DFT results

r2SCAN ΔSCF on r2SCAN+rVV10 geometries predicts that a surface Ir atom (bonded to 9 Ir, and to Hf of the adsorbate; level with the adsorbate-free surface's top heavy atom; one of 2 alike) beside the adsorbed product of the step HfCl4 → HfCl3* + Cl* on bare Ir(111) surface (coverage 0.98 per nm²) (remark: its lab check passed, but had no case like this; the product may have lower forms) has a core-level Ir 4f7/2 binding energy (from the Fermi level, calibrated to one measured line) of 60.26 eV, a core-level Ir 4f7/2 binding-energy shift (relative to the substrate's own line) of -0.55 eV, an initial-state part of the Ir 4f7/2 shift (relative to the substrate's own line) of -0.60 eV and a final-state (screening) part of the Ir 4f7/2 shift (relative to the substrate's own line) of 0.05 eV.